At the r²SCAN molecular dynamics level, one impact of a neutral 15 eV Ar atom on rearranged form of amorphous SiO2 with F (incident along the normal, aimed at a point 0.1 Å from the highest atom, which is F, on a line that passes 0.10 Å from F 0.8 Å above the top and 1.02 Å from Si 0.4 Å below the top, slab at 0 K) (remark: the total energy wasn't well conserved; one trajectory, not a mean; a learned potential made the glass) shows a max. recoil energy (target O atoms) of 1.39 eV, a max. recoil energy (target Si atoms) of 2.43 eV and a max. recoil energy (target F atoms) of 7.05 eV.